surface reaction PF(ads) → F(ads) + P(ads) on Al/Ir-terminated IrAl(110) | harmonic transition-state theory on RPBE//rev-vdW-DF2 (remark: an adsorbate has partly split; the saddle has no imaginary mode on a rigid slab; the saddle is mainly another motion than the bond's breaking) | log10 of the forward rate constant in s⁻¹ (200 °C): 9.8 | log10 of the forward rate constant in s⁻¹ (300 °C): 10.4 | log10 of the forward rate constant in s⁻¹ (400 °C): 10.7
loss of a C atom from CC(C)O* to the Mo(110) surface, leaving CCO* + C* | harmonic transition-state theory on r2SCAN+rVV10//rev-vdW-DF2 (remark: the same calculation in rev-vdW-DF2 missed its lab check on barriers) | log10 of the forward rate constant in s⁻¹ (200 °C): 5.7 | log10 of the forward rate constant in s⁻¹ (300 °C): 7.2 | log10 of the forward rate constant in s⁻¹ (400 °C): 8.3 | log10 of the backward rate constant in s⁻¹ (300 °C, per site at unit coverages): -0.3
a-In-Zn-O (cation ratio In:Zn = 1:1), In atom (bonded to 5 O; 3.76 Å from the defect) at interstitial H (charge +1; as a hydroxyl; nearest metals In at 2.6 Å, Zn at 2.6 Å, In at 2.7 Å, In at 2.9 Å and In at 3.0 Å) | LAK on r2SCAN geometries (remark: such values missed their lab check, which had only other elements; a learned potential made the glass; includes a lasting rearrangement of the glass) | quadrupole coupling C_Q of ¹¹⁵In: 165 MHz
gas-phase reaction VEt4 → VEt3 + Et | a collision-limit estimate on PBE0-D3(BJ) (remark: not checked against measurements) | log10 of an upper bound on the high-pressure rate constant in s⁻¹ (200 °C): -0.7 | log10 of an upper bound on the high-pressure rate constant in s⁻¹ (300 °C): 2.9 | log10 of an upper bound on the high-pressure rate constant in s⁻¹ (400 °C): 5.4
A-type La₂O₃, zinc in an interstitial position, in the lowest form on its migration path | hybrid DFT (HSE06) (remark: not checked against measurements) | relaxation volume (charge 0): 13.2 Å³
gaseous SnFI, name: fluoroiodotin | r2SCAN-D4//ωB97X-D3(BJ) (remark: not checked against measurements; probably a little low, as the bonds to iodine come out too short) | vertical electron affinity: 1.37 eV | anion vertical detachment energy: 1.65 eV
F on O's site in amorphous In-Ga-Zn oxide (In:Ga:Zn = 2:1:3), at an O site originally bonded to Zn at 1.85 Å, Zn at 2.10 Å, In at 2.15 Å, Fermi level at the conduction band minimum, against ½F2 and ½O2 | DD-PBE0 (remark: a learned potential made the glass; not checked against measurements; one site in one model) | formation energy (charge +1): -1.62 eV
GaN, vacancy-vacancy pair (Vac_{N}–Vac_{Ga}), charge +2, spin 1, about Cs symmetry, nucleus: Ga with 4 N at 1.87 to 1.97 Å, 4.67 Å from the atom with the most spin | hybrid DFT (HSE06) (remark: the isotropic part lacks core polarization) | isotropic ⁶⁹Ga hyperfine coupling a: -10.9 MHz | axial ⁶⁹Ga hyperfine coupling b (A∥ = a + 2b): 0.86 MHz
gaseous CrOF3, name: trifluorooxochromium | ωB97M-V without VV10//ωB97X-D3(BJ) (remark: not checked against measurements) | mean static electronic polarizability: 5.42 Å³
NbSi₂(101̄2) slab with one S atom substituted at the Nb site 0.7 Å below its Si-terminated surface, S relaxes off the site | rev-vdW-DF2 | height of S above the clean surface's top atoms: 0.89 Å | displacement of S from the lattice site: 2.34 Å | distance from S to the nearest Si: 2.10 Å | distance from S to the nearest Nb: 2.53 Å | Bader charge of S: -1.00 e | largest displacement of a host atom: 0.82 Å
ZnInGaO₄ in R3m, substitutional nitrogen on the oxygen site, on the 3a site with 3 Ga neighbours at a mean 1.91 Å | r2SCAN with HSE06 band edges (remark: this method missed its lab check on levels) | zero phonon line (hole capture at charge -1): 2.38 eV | relaxation energy (hole capture at charge -1): 0.81 eV | mean phonon energy (hole capture at charge -1): 52 meV | lower bound on the Huang Rhys factor (hole capture at charge -1): 15.7 | classical barrier to nonradiative capture (hole capture at charge -1): 0.76 eV | emission width at 300 K (hole capture at charge -1): 0.55 eV
gas-phase reaction NbCl4(NiPr2) → NbCl4 + NiPr2 | PBE0-D3(BJ) (remark: not checked against measurements) | bond dissociation enthalpy at 298 K: 239.8 kJ/mol | reaction entropy at 298 K and 1 bar: 207 J/(mol K)